Computed values

1. Li2MgSiSe4 [I-4]: r²SCAN+rVV10 calculated density 3.39 g/cm^3, energy relative to competing phases 5 meV atom⁻¹, cohesive energy per atom 3.71 eV per atom
2. antiperovskite K3AuO: rev-vdW-DF2 calculated density 3.84 g/cm^3, energy relative to competing phases -3 meV atom⁻¹
3. K2BiBS4 [P21/m]: r²SCAN+rVV10 calculated density 3.42 g/cm^3, energy relative to competing phases 37 meV atom⁻¹, cohesive energy per atom 3.82 eV per atom
4. Cs2HgMnCl6 [R-3m]: r2SCAN meta-GGA calculated density 4.16 g/cm^3, energy relative to competing phases 14 meV atom⁻¹, cohesive energy per atom 2.97 eV per atom
5. Pt3BrCl5 [C2/m]: r²SCAN+rVV10 calculated density 6.48 g/cm^3, cohesive energy per atom 3.46 eV per atom
6. DyMg7 [Cmcm]: DFT (PBE) calculated density 2.87 g/cm^3, energy relative to competing phases -1 meV atom⁻¹, total DOS at the Fermi energy 0.56 per eV per atom
7. LiBiF6 [R-3]: DFT (PBE) calculated density 4.49 g/cm^3, energy relative to competing phases -97 meV atom⁻¹, cohesive energy per atom 3.56 eV per atom
8. Cr2VO5 [C2/c]: r²SCAN+U calculated density 4.87 g/cm^3
9. FeCo2Ir2 [R-3m]: r2SCAN meta-GGA calculated density 14.52 g/cm^3, cohesive energy per atom 5.66 eV per atom, total DOS at the Fermi energy 0.753 per eV per atom
10. UIrGa5 [P4/mmm]: DFT (PBE) calculated density 10.16 g/cm^3, energy relative to competing phases -88 meV atom⁻¹, cohesive energy per atom 4.25 eV per atom, total DOS at the Fermi energy 0.45 per eV per atom
11. Li5FeN3 [Cc]: r2SCAN meta-GGA calculated density 2.73 g/cm^3, energy relative to competing phases 24 meV atom⁻¹, cohesive energy per atom 3.49 eV per atom
12. Cs2Pa(O2)F5 [C2/c]: r²SCAN+rVV10 calculated density 5.63 g/cm^3, energy relative to competing phases 56 meV atom⁻¹, cohesive energy per atom 5.11 eV per atom